- Au1 Ga2 La1 Ru1 (P4/nmm): HSE06 theoretical band gap 0.00 eV